[LAK on r2SCAN geometries] InGaZnO₄ quenched into the amorphous state at 270 K ps⁻¹, O atom (bonded to 1 In, 1 Ga and 1 Zn; 2.71 Å from the defect) at an O vacancy holding one H (charge +1; as H on metal; the missing O was bonded to 2 In and 1 Ga; nearest metals Ga at 1.9 Å, In at 2.1 Å, In at 2.5 Å, Ga at 3.5 Å and In at 3.5 Å) (remark: such values missed their lab check; a learned potential made the glass): ¹⁷O NMR quadrupolar coupling parameter C_Q = 5.18 MHz